[DFT (r2SCAN)] RbYTi₂O₆ [P4/mmm]: energy of formation = -3.3 eV per atom